With harmonic transition-state theory on RPBE//rev-vdW-DF2, we obtain for the reaction Co(iPr-dad)2* → Co(CH3CH(CH3)NCHCNCH(CH3)CH3)(iPr-dad)* + H* on Si-terminated CoSi2(111) precovered with 16.1 Si per nm² (1.49 nm² cell, iPr-dad: 1,4-diisopropyl-1,4-diazabutadiene) (remark: the barrier may be too high, as the path starts above the reactants' lowest state; may be too fast, as any rise to the separated fragments isn't counted) a log10 of the reactive sticking probability at 300 °C of -22.0.
Calculations on the reaction Rh(C2H4)2(acac)* → Rh(C2H4)(acac)* + C2H4* on Rh(111) precovered with 10.2 H per nm² (1.57 nm² cell, acac: acetylacetonate) with harmonic transition-state theory on RPBE//rev-vdW-DF2 (remark: DFT didn't follow the whole path; may be too fast, as any rise to the separated fragments isn't counted) yield a log10 of the unblocked reaction probability per gas-surface encounter at 300 °C (no blocking by the layer) of -16.6.